Computed values

According to DFT-r2SCAN, CePdSn (Pnma, No. 62) has a colour parameter L* of 75, a CIE 1976 a* coordinate of 0.00, a yellowness (b*) of 8 and a chroma C* of 8.
According to DFT-r2SCAN, Ca2Rh2InSn3 (Cm, No. 8) has a colour parameter L* of 73, a CIE 1976 a* coordinate of -2, a yellowness (b*) of 3 and a chroma C* of 3.
According to DFT-r2SCAN, TaFeCoNi (Pmmm, No. 47) has a colour parameter L* of 83, a CIE 1976 a* coordinate of -2, a yellowness (b*) of 2 and a chroma C* of 3.
According to DFT-r2SCAN, RhZnSn4 (I4/mcm, No. 140) has a colour parameter L* of 85, a CIE 1976 a* coordinate of -2, a yellowness (b*) of 2 and a chroma C* of 3.
According to DFT-r2SCAN, Y2Mn2C3 (C2/m, No. 12) has a colour parameter L* of 72, a CIE 1976 a* coordinate of 4, a yellowness (b*) of 2 and a chroma C* of 5.
According to DFT-r2SCAN, Sr3Ni7B2 (R-3m, No. 166) has a colour parameter L* of 77, a CIE 1976 a* coordinate of 0.00, a yellowness (b*) of 7 and a chroma C* of 7.
According to DFT-r2SCAN, Sr2MgNiIn6 (P-3m1) has a colour parameter L* of 80, a CIE 1976 a* coordinate of 0.00, a yellowness (b*) of -3 and a chroma C* of 3.
At the DFT-r2SCAN level, Ti6TaIr5 (Immm, No. 71) shows a colour parameter L* of 83, a CIE 1976 a* coordinate of -2, a yellowness (b*) of 8 and a chroma C* of 8.
At the DFT-r2SCAN level, ScZrCo4 (F-43m, No. 216) shows a colour parameter L* of 82, a CIE 1976 a* coordinate of 0.00, a yellowness (b*) of 1 and a chroma C* of 1.
At the DFT-r2SCAN level, BaAgAuIn (R3m, No. 160) shows a colour parameter L* of 80, a CIE 1976 a* coordinate of -4, a yellowness (b*) of 20 and a chroma C* of 20.
According to DFT-r2SCAN, CaYGa3 (Cmcm, No. 63) has a colour parameter L* of 75, a CIE 1976 a* coordinate of -6, a yellowness (b*) of 6 and a chroma C* of 9.
According to DFT-r2SCAN, Ba2Pd4GaSn (P-3m1, No. 164) has a colour parameter L* of 73, a CIE 1976 a* coordinate of -1, a yellowness (b*) of 2 and a chroma C* of 2.
According to DFT-r2SCAN, Ti3NiRu2 (P4/mmm) has a colour parameter L* of 78, a CIE 1976 a* coordinate of 2, a yellowness (b*) of -1 and a chroma C* of 2.
At the DFT-r2SCAN level, La2YC6 (C2/m) shows a colour parameter L* of 87, a CIE 1976 a* coordinate of -2, a yellowness (b*) of 53 and a chroma C* of 53.
According to DFT-r2SCAN, Sr2InSn2 (C2/m) has a colour parameter L* of 77, a CIE 1976 a* coordinate of -2, a yellowness (b*) of -5 and a chroma C* of 6.
According to DFT-r2SCAN, TiIrCuZn (F-43m, No. 216) has a colour parameter L* of 76, a CIE 1976 a* coordinate of 4, a yellowness (b*) of 0.00 and a chroma C* of 4.